Calculated properties

Ta3Si2(221) surface [P4/mbm, no. 127] by DFT-r2SCAN -> work function 4.33 eV
YGe2(010) surface [Cmmm, no. 65] by DFT-r2SCAN -> work function 4.64 eV
Th3In [Pm-3m], (110) surface by r2SCAN+rVV10 -> work function 3.51 eV
Rb5Sb2As2(100) surface [C2/m, no. 12] by DFT-r2SCAN -> work function 1.47 eV